Computed values

crystal	case	method	remark	result
hydroxylated α-cristobalite SiO2(101) (single silanols, 4.9 OH/nm²)	surface O atom (bonded to Si, and to Si of the adsorbate; 0.1 Å above the adsorbate-free surface's top heavy atom) beside the adsorbed product of the step O-SiHCl2* + H2O → O-SiHCl(OH)* + HCl (earlier: SiHCl3 binds at O-H and loses Cl as HCl), θ = 0.61 nm⁻²	PBEsol ΔSCF on r2SCAN+rVV10 geometries	its lab check passed, but had no case like this; the product may have lower forms	BE(O 1s) relative to E_vac of the surface prior to adsorption (single-line experimental calibration) 538.10 eV; O 1s binding energy shift relative to the substrate peak 0.16 eV
SiO2 on Si0.75Ge0.25(110) pseudomorphic to Si	mean line of the regular O atoms inside the amorphous SiO2 in a stack	r2SCAN ΔSCF on HSE06 geometries	one small model of the interface	binding energy Eb of oxygen 1s electrons from the top of the Si0.75Ge0.25 valence band, anchored to one experimental line 532.63 eV
Mo(110), with half a layer of O in threefold hollows (2×1)	O atom (bonded to H and C; donating an H bond to O) of intact adsorbed tBuCOOH, coverage 0.89 per nm²	RPBE ΔSCF on r2SCAN+rVV10 geometries	its lab check passed, but had no case like this	binding energy Eb of the oxygen 1s level with respect to the Fermi energy after calibration to one experimental line 533.13 eV
amorphous Al2O3 on bixbyite In2O3(001)	mean line of the regular O atoms inside the bixbyite In2O3 in a stack	HSE06 ΔSCF	one small model of the interface	core-level O 1s binding energy (from the valence band maximum of bixbyite In2O3, calibrated to one measured line) 527.18 eV
hydroxylated α-Al2O3(0001), with 15.3 bridging OH per nm²	surface O atom (bonded to H and Al, and to Si of the adsorbate; donating an H bond to O; 0.3 Å above the adsorbate-free surface's top heavy atom) beside intact adsorbed SiCl2, coverage 0.73 per nm²	PBEsol ΔSCF on r2SCAN+rVV10 geometries	its lab check passed, but had no case like this	BE(O 1s) relative to E_vac of the surface prior to adsorption (single-line experimental calibration) 536.51 eV; O 1s binding energy shift relative to the substrate peak 2.17 eV
amorphous HfO2 with 6.7 OH per nm²	surface O atom (bonded to H and 3 Hf; 2.5 Å below the adsorbate-free surface's top heavy atom) beside reacted HCOOH (split into CHO2 (on Hf) and H (on O)), coverage 0.84 per nm²	r2SCAN ΔSCF on r2SCAN+rVV10 geometries	its lab check passed, but had no case like this; one small patch, and a learned potential made the glass; other products may be lower	BE(O 1s) relative to E_vac of the surface prior to adsorption (single-line experimental calibration) 536.78 eV; O 1s binding energy shift relative to the substrate peak 2.44 eV; initial-state component of the O 1s binding energy shift with respect to the substrate line 1.55 eV; final-state component of the O 1s CLS (referenced to the substrate line) 0.89 eV
surface-hydroxylated m-ZrO2(-111) (4.5 OH_br/nm²)	O atom (in C5H7O2; bonded to C, and to Zr of the surface) of reacted acetylacetone (enol) (split into C5H7O2 (on Zr) and H (on O)), θ = 0.75 nm⁻²	HSE06 ΔSCF on r2SCAN+rVV10 geometries	its lab check passed, but had no case like this; other products may be lower	BE(O 1s) relative to E_vac of the surface prior to adsorption (single-line experimental calibration) 536.19 eV; O 1s binding energy shift relative to the substrate peak 1.56 eV
(0001) face of ruthenium with 25% of its hcp hollows filled by oxygen in a 2×2 superstructure	O atom (bonded to Mo) of intact adsorbed MoO2Cl2, θ = 0.99 nm⁻²	r2SCAN ΔSCF on r2SCAN+rVV10 geometries	its lab check passed, but had no case like this; at best metastable, as a reacted form is lower	binding energy Eb of the oxygen 1s level with respect to the Fermi energy after calibration to one experimental line 529.63 eV